DFT results

[r2SCAN+SOC] Ba2PtCu in R3m, #160: calculated bandgap = 0.0 eV
[HSE06] CaCuSb in F-43m, #216: calculated bandgap = 0.3 eV
[mTASK] Ge4SeSTe2 in Pm, #6, 1/1 superlattice (remark: doubtful: the cells may differ in a second way, such as a distortion that only some of them made, so their differences needn't come from the stated change): calculated bandgap = 0.5 eV
[LDA] PbMgSeTe in P63mc, #186: calculated bandgap = 1.1 eV